First-principles data

initially adsorbate-free CoSi2(111) with an outermost Si-Co-Si trilayer, bearing 0.9 adsorbed S atoms per nm² (periodic surface cell, 1.10 nm² in area) was studied in r²SCAN+rVV10 (remark: from a provisional projection), where its pre-modification mean ICOHP of the back bonds to Si that survive, at surface Co that becomes bonded to 1 added S equals -2.06 eV and its mean ICOHP per intact Co–Si back bond in the modified surface, surface Co carrying 1 added S equals -1.81 eV.
adatom–rest-atom Si(111)(2×2) dosed from the pristine state to 0.7 adsorbed HF per nm² (periodic surface cell, 1.53 nm² in area) was studied in r²SCAN+rVV10 (remark: a rebuilt layer, which a real surface needn't reach; from a provisional projection), where its ICOHP_avg,before of retained Si–Si back bonds for surface Si that ends up bonded to 1 added F equals -5.01 eV and its ICOHP_avg,after of retained Si–Si back bonds for surface Si coordinated by 1 added F equals -5.53 eV.
initially clean beta-Si3N4(10-10) after adsorption of 1.5 × 10¹⁴ HBr molecules/cm² (periodic surface cell, 1.32 nm² in area) was studied in r²SCAN+rVV10 (remark: a rebuilt layer, which a real surface needn't reach; from a provisional projection), where its pre-modification mean ICOHP of the back bonds to Si that survive, at surface N that becomes bonded to 1 added H equals -10.63 eV and its mean ICOHP per intact N–Si back bond in the modified surface, surface N carrying 1 added H equals -8.65 eV.